Simulation summary

VWSn in I4/mmm, tetragonal, (110) face, 4.5 Å thick layer
functional: DFT-PBEsol
work function: 4.67 eV

Fe₂Co₂Pd, slab cut parallel to the (101) plane, ~11 Å thick, indexed on the ordered crystal's axes
functional: DFT (LDA)
work function: 4.36 eV

HfTi₃C₂N₂ in R3m, rhombohedral, (112̄0) face, 6.1 Å thick layer
functional: DFT-HSE06
work function: 3.29 eV

TiNbO₄, slab cut parallel to the (110) plane, thickness ≈ 7 Å, indexed as {100} in the underlying tetragonal cell, S substituted for the outermost O
functional: DFT-r2SCAN
work function: 5.66 eV

Nb8In in I4/mmm, (100) surface, 14.7 Å film
functional: DFT-PBEsol
work function: 3.98 eV

Ca₂NiC₂ in P3̄m1, trigonal, (010) face, 6.6 Å thick layer
functional: DFT-r2SCAN
work function: 3.11 eV

Sr2ScZrO6 in P21/c, (010) surface, 11.6 Å film
functional: GAM
work function: 6.21 eV

ZrPtPdIn in F-43m, (110) surface, 4.6 Å film
functional: DFT-r2SCAN
work function: 4.10 eV

NbPtSi in Pnma, orthorhombic, (110) face, 9.8 Å thick layer
functional: DFT-HSE06
work function: 4.45 eV

V₂CS in R3̄m, rhombohedral, (112̄0) face, 4.6 Å thick layer
functional: DFT (LDA)
work function: 4.24 eV

Mg₄La₂NiAu in Amm2, orthorhombic, (110) face, 9.7 Å thick layer
functional: DFT-PBEsol
work function: 3.50 eV

Mg4ZnGa in P4/mmm, (110) surface, 11.5 Å film
functional: vdW-DF-C09
work function: 3.39 eV

LaCu3Ge2 in P63/mmc, (10-10) surface, 10.6 Å film
functional: HSE12
work function: 4.30 eV

Ti₄SiC₂As in P6̄m2, hexagonal, (112̄0) face, 7.7 Å thick layer
functional: DFT-PBEsol
work function: 3.80 eV

Mg₂Rh, slab cut parallel to the (110) plane, ≈11-Å-thick layer
functional: DFT (LDA)
work function: 4.23 eV

BaNi2Si in R-3m, (11-20) surface, 12.0 Å film
functional: DFT-PBEsol
work function: 2.90 eV

Sc₂IrO₆ in P4₂/mnm, tetragonal, (001) face, 9.3 Å thick layer
functional: HSEsol+SOC
work function: 4.45 eV

Hf4GeSi in P4/mcc, (101) surface, 10.2 Å film
functional: DFT (LDA)
work function: 3.79 eV

MgGa₂Al₂ in I4/mmm, tetragonal, (100) face, 6.2 Å thick layer
functional: DFT-PBEsol
remark: doubtful
work function: 4.41 eV

V in Im3̄m, cubic, (112̄0) face, 10.7 Å thick layer
functional: DFT-PBEsol
work function: 4.88 eV
observed: V (Im-3m): work function = 4.12 eV (thermionic)

TaCo₅Al₄ in P4/mmm, tetragonal, (110) face, 7.9 Å thick layer
functional: DFT-r2SCAN
work function: 4.69 eV

Ni2CuIn2 in P-3m1, (10-10) surface, 10.7 Å film
functional: DFT-HSE06
work function: 4.19 eV

MgZr₂In in I4/mmm, tetragonal, (100) face, 6.5 Å thick layer
functional: DFT-HSE06
work function: 3.72 eV

Ta₃MoN₄ in P2/m, monoclinic, (110) face, 12.5 Å thick layer
functional: DFT-PBEsol
work function: 4.46 eV

HfRhPdSn in F-43m, (110) surface, 9.2 Å film
functional: HSE03
work function: 4.17 eV

YRh₂Zn₂ in P4/mbm, tetragonal, (100) face, 10.8 Å thick layer
functional: DFT-r2SCAN
work function: 4.42 eV

La6NO5 in C2/m, (010) surface, 16.3 Å film
functional: HSEsol
work function: 2.85 eV

CoCr₂Te₄ in C2/m, monoclinic, (110) face, 11.2 Å thick layer
functional: DFT-r2SCAN
work function: 4.99 eV

HfZrB₄ in P6/mmm, hexagonal, (112̄0) face, 9.4 Å thick layer
functional: BEEF-vdW
work function: 4.36 eV

Hf₃Cr₂N₅ in I4/mmm, tetragonal, (110) face, 8.8 Å thick layer
functional: DFT-HSE06
remark: doubtful: this k-mesh is coarse for a metal
work function: 2.35 eV

Heusler ThAu₂In, (110) face, 5.0 Å thick layer
functional: DFT-HSE06
work function: 3.69 eV

Sc₂Rh₄ZnSn in R3̄m, rhombohedral, (101̄0) face, 5.1 Å thick layer
functional: DFT-r2SCAN
work function: 3.90 eV